Within r2SCAN+SOC, TaNbC2 (space group C2/m) (C2/m order) (remark: doubtful: it includes the strain energy of another functional's geometry) is found to have a formation energy per atom of -0.71 eV per atom.

LiNbO3-type ZnGeO₃ was studied in PBEsol, where its formation energy per atom equals -1.62 eV per atom.

In the lab, SnS2 (P-3m1) shows a formation enthalpy of -153.55 kJ/mol (298 K). Within PET-OMAD-S (machine-learned potential), tetragonal SnS₂ (space group P4₂/mnm) is found to have a formation energy per atom of -0.26 eV per atom.

tetragonal La₂Rh₂Cd (space group P4/mbm) was studied in PBEsol, where its formation energy per atom equals -0.58 eV per atom.

Within PET-MAD-S 1.6 (machine-learned potential), rhombohedral ordered Sn₀.₇₅Si₀.₂₅ (space group R3m) is found to have a formation energy per atom of 0.13 eV per atom.

Within PBE+U, tetragonal Eu₂Ru₅Ge₉ (space group I4/mmm) is found to have a formation energy per atom of -0.15 eV per atom.

ZrPt2SeTe5 (space group P3m1) was studied in PBE+D3(BJ), where its formation energy per atom equals -0.61 eV per atom.

Within MACE-MPA-0 (machine-learned potential), cubic Mg₂HfTiO₆ (space group Fm-3m) is found to have a formation energy per atom of -2.71 eV per atom.

Within PBEsol, trigonal MnCd₂Zn₅O₈ (space group P3m1) is found to have a formation energy per atom of -1.29 eV per atom.

hexagonal VNbN₂ (space group P6₃/mmc) was studied in r²SCAN (remark: doubtful: it includes the strain energy of another functional's geometry), where its formation energy per atom equals -1.22 eV per atom.

hexagonal AgY₃S₃TeSe (space group P-6) was studied in PET-OMat-S (machine-learned potential), where its formation energy per atom equals -1.23 eV per atom.

Within PBEsol, HfPdNi2Ge2 (space group P4mm) is found to have a formation energy per atom of -0.51 eV per atom.

Pt4AgAuIn2 (space group P4/mmm) was studied in LDA, where its formation energy per atom equals -0.34 eV per atom.

Within LDA, cubic RbSrLaTeO₆ (space group F-43m) is found to have a formation energy per atom of -2.57 eV per atom.

Y3Sc4N7 (space group C2/m) (C2/m order with 48% unlike pairs) was studied in revPBE (remark: doubtful: it includes the strain energy of another functional's geometry), where its formation energy per atom equals -1.63 eV per atom.

GeTaCSn (space group Pmm2) was studied in optB88-vdW (remark: doubtful: it includes the strain energy of another functional's geometry), where its formation energy per atom equals 0.56 eV per atom.